DFT results

luzonite Ga0.75Al0.25As [P-43m, no. 215], Er_Ga center, chemically ordered alloy / HSE06 hybrid DFT / d_min(Er–As), q = 0: 2.72 angstrom / magnitude of the Er displacement from its lattice site for defect charge 0: 0.04 angstrom